Computed values

Compound & Symmetry & Theory & Result \\
\hline
Ca2MgNi16 & #160 & DFT-r2SCAN & total magnetic moment per atom 0.46 Bohr magnetons per atom \\
BaCa2Rh & #63 & DFT-r2SCAN & formation energy -0.24 eV atom⁻¹ \\
Ti5Ru3 & #123 & DFT-r2SCAN & Ti 3d orbital occupancy per atom 2.9; Ti 3d-band center vs. EF (occupied states) -1.74 eV; Ru 4d orbital occupancy per atom 7.4; Ru 4d-band center vs. EF (occupied states) -2.76 eV \\
CaP3 & C2/m & r2SCAN shifted to the HSE06 gap & refractive index at 589 nm at 31° to the c axis 3.61; refractive index at 589 nm in a direction 47° from the a axis 3.76; RI at 589 nm (along b) 3.79 \\